compound & space group & system & method & remark & result \\
\hline
B2 AlIr & Pm-3m & Pb_{Al} center, 6.25% Pb & r2SCAN & - & D(E) averaged from about 0.4 eV below to about 0.4 eV above E_F 0.491 states/eV per atom \\
Cr2W3N5 & P-6m2 & neutral v_{Cr} center, 40-atom cell & r2SCAN & doubtful: the cells may be in different spin or electronic states, so their differences needn't come from the stated change & D(E) averaged from about 0.4 eV below to about 0.4 eV above E_F 0.426 states/eV per atom \\
Sn8Si7C & P1 & Bi_{Si} center (site 7 of 7), 1 in 14 & r2SCAN & - & D(E) averaged from about 0.4 eV below to about 0.4 eV above E_F 0.163 states/eV per atom \\
Rb2NaHgF6 & I4/m & - & LDA & doubtful: the average over energy may be far from the value at the Fermi level itself, and can even change the other way & D(E) averaged from about 0.4 eV below to about 0.4 eV above E_F 0.503 states/eV per atom \\
Ti5ZrC6 & C2/m & P_{C} center (site 1 of 2), 1 in 18 & rev-vdW-DF2 & - & D(E) averaged from about 0.4 eV below to about 0.4 eV above E_F 0.189 states/eV per atom \\
AlRu4Ti3 & Pmmm & - & PBEsol & - & D(E) averaged from about 0.4 eV below to about 0.4 eV above E_F 0.418 states/eV per atom; arithmetic mean of the Voigt and Reuss shear moduli 112.4 GPa; E_VRH 290.4 GPa; Poisson's ratio (Voigt–Reuss–Hill average) 0.291; longitudinal sound velocity v_l (polycrystalline) 6.667 km/s; transverse wave speed c_T in a polycrystalline solid 3.617 km/s \\
Al2Au3 & R-3m & neutral Au_{i} center, 35-atom cell & PBEsol & - & D(E) averaged from about 0.4 eV below to about 0.4 eV above E_F 0.311 states/eV per atom \\
Cu3Ti3O & Fd-3m & S_{O} center, 1 in 4 & HSE06 & doubtful: the average over energy may be far from the value at the Fermi level itself, and can even change the other way & D(E) averaged from about 0.4 eV below to about 0.4 eV above E_F 0.567 states/eV per atom \\